- VWCP in R3m: DFT-PBE formation energy -0.4 eV/atom